Calculated properties

Compound & Symmetry & Case & Theory & Remark & Result \\
\hline
an extra K atom in amorphous W2N & - & relaxed from the largest voids, mean over sites & PBEsol on r²SCAN geometries & not checked against measurements; a learned potential made the glass & solution energy (against bulk K) 1.40 eV \\
amorphous HfO$_2$ surface with an OH density of 6.7 nm⁻² & - & dichlorobis(cyclopentadienyl)hafnium adsorbed on a full inhibitor layer of acetylacetone (enol) (bound by Hacac + OH* → C5H7O2* + H2O; 3.3 per nm²), less one molecule per cell,, 1.19 nm² supercell, gas pressure 10 Pa & transition-state theory on ωB97M-V//r²SCAN+rVV10 & not checked against measurements; one patch of a glass that a learned potential made; with estimated vibrations & log10 of the equilibrium fractional coverage by the intact molecule, ignoring reactions (250 °C) -7.1 \\
cubic RhAl & Pm$\bar{3}$m, cubic & sheared along [$\bar{1}$$\bar{1}$1] on (112), cell otherwise free to relax & PBEsol & - & true shear stress (at 1.4% shear strain) 1.40 GPa; true shear stress (at 3.5% shear strain) 2.86 GPa; true shear stress (at 7% shear strain) 4.22 GPa; true shear stress (at 10.5% shear strain) 5.95 GPa; true shear stress (at 14% shear strain) 7.62 GPa; true shear stress (at 17.5% shear strain) 9.20 GPa \\
the aqueous cleavage of the Si-N bond of Si(NHSiH3)2(OH)-NHSiH3 (a cluster model of silicon nitride) by OH⁻ with N(CH3)4⁺ & - & 3 further explicit waters, etchant at 1 mol/L, its parts already together, associative path & ωB97M-V/SMD//B3LYP-D4 & this method missed its lab check; ωB97M-V's Si-N barriers are far below those from measured etch rates & gas-phase electronic part of the Gibbs energy barrier at 25 °C 113.3 kJ/mol; continuum solvation part of the Gibbs energy barrier at 25 °C -69.4 kJ/mol; zero-point part of the Gibbs energy barrier at 25 °C 2.5 kJ/mol; thermal enthalpy part of the Gibbs energy barrier at 25 °C -9.2 kJ/mol; entropic (-TΔS) part of the Gibbs energy barrier at 25 °C 23.6 kJ/mol \\
TaCl$_3$(OCH$_2$CF$_3$)⁺ + Cl + 2e⁻ channel in electron ionization of gaseous TaCl$_4$(OCH$_2$CF$_3$) & - & - & r²SCAN-D4//ωB97X-D3(BJ) & not checked against measurements & thermochemical threshold energy at 0 K 10.56 eV \\
gaseous SiMe2F(NHSiMe3) & - & name: fluorodimethyl(trimethylsilylamino)silane & ωB97M-V//ωB97X-D3(BJ) & - & N 2p share of the orbital emptied by vertical ionization 63 %; C 2p share of the orbital emptied by vertical ionization 24 %; root-mean-square radius of the orbital emptied by vertical ionization 1.8 Å \\
gas-phase dissociation guan → (CH3)2NCNCH(CH3)2 + NiPr & - & parent molecule: the neutral radical of the N,N'-diisopropyl-2-dimethylamidoguanidinato ligand & ωB97M-V//ωB97X-D3(BJ) & not checked against measurements & bond dissociation energy at 0 K 3.32 eV \\
titanium-doped tetragonal-phase HfO$_2$ (P42/nmc), doping level 3.12% of cation sites & - & cell and ions relaxed to zero stress, single Hf$_{31}$TiO$_{64}$ SQS cell & r²SCAN+rVV10 & not checked against measurements & shortest edge of the pseudocubic cell 5.042 Å; middle edge of the pseudocubic cell 5.042 Å; longest edge of the pseudocubic cell 5.176 Å \\